At the r2SCAN level, NaCl-type TbN shows a Fermi velocity averaged over the Fermi surface of 1.480 10⁵ m/s and a largest local spin magnetic moment μ_spin of 5.897 μ_B. When it is measured, the ordered moment is 7 μB (rock salt, for Tb).
According to LDA, trigonal Ag2CuSn in P3m1 (remark: doubtful) has a Fermi velocity averaged over the Fermi surface of 9.274 10⁵ m/s.
According to r2SCAN, ZrMoN2 in P-6m2 (+1% biaxial strain in the (10-10) plane) (remark: doubtful) has a Fermi velocity averaged over the Fermi surface of 2.462 10⁵ m/s.
According to LDA, L12 Pt3Ag in Pm-3m (+1% biaxial strain in the (110) plane) (remark: doubtful) has a Fermi velocity averaged over the Fermi surface of 4.083 10⁵ m/s.
At the PBE level, cubic In3Bi in Fm-3m (remark: doubtful) shows a Fermi velocity averaged over the Fermi surface of 9.825 10⁵ m/s.
At the RPBE level, CsCl-type FeSi shows a Fermi velocity averaged over the Fermi surface of 2.289 10⁵ m/s and an energy relative to the P213 phase of 25.25 meV per atom.
According to r2SCAN, δ-WN in P-6m2 (biaxially strained by +1% in the (0001) plane) has a Fermi velocity averaged over the Fermi surface of 7.185 10⁵ m/s.
According to PBE, monoclinic Te in C2/m has a Fermi velocity averaged over the Fermi surface of 6.325 10⁵ m/s.